DFT results

formula  system  theory  result
Al-doped monoclinic HfO₂ (P21/c) with Al on 18.8% of cation sites and charge-compensating vacancies on 4.69% of O sites  fully relaxed, single Hf₂₆Al₆O₆₁ SQS  r²SCAN+rVV10  average dynamical charge of Al, Born (transverse) 3.25 e; average dynamical charge of Hf, Born (transverse) 4.98 e; average dynamical charge of O, Born (transverse) -2.44 e
Lu-substituted wurtzite Al₀.₆₇Sc₀.₃₃N (16.7% cation-site substitution)  fully relaxed, single Al₂₄Sc₁₆Lu₈N₄₈ SQS  r²SCAN+rVV10  mean Born effective charge of aluminum at right angles to the c axis 2.70 e; mean Z*33 of Al (3 ∥ c) 2.75 e; mean Born effective charge of scandium at right angles to the c axis 3.03 e; mean Z*33 of Sc (3 ∥ c) 3.32 e; mean Born effective charge of lutetium at right angles to the c axis 2.87 e; mean Z*33 of Lu (3 ∥ c) 3.24 e
monoclinic (P21/c) HfO2 with Al on 12.5% of the cation sites and Ta on 12.5% of the cation sites  stress-free, one quasi-random Hf24Al4Ta4O64 cell  r²SCAN+rVV10  average dynamical charge of Al, Born (transverse) 3.42 e; average dynamical charge of Hf, Born (transverse) 5.13 e; average dynamical charge of Ta, Born (transverse) 6.11 e; average dynamical charge of O, Born (transverse) -2.52 e
As-doped wurtzite Al₀.₇₅Sc₀.₂₅N (8.33% anion substitution)  fully relaxed, single Al₃₆Sc₁₂N₄₄As₄ SQS  r²SCAN+rVV10  mean Born effective charge of aluminum at right angles to the c axis 2.66 e; mean Z*33 of Al (3 ∥ c) 2.70 e; mean Born effective charge of scandium at right angles to the c axis 3.07 e; mean Z*33 of Sc (3 ∥ c) 3.68 e; mean Born effective charge of nitrogen at right angles to the c axis -2.82 e; mean Z*33 of N (3 ∥ c) -2.97 e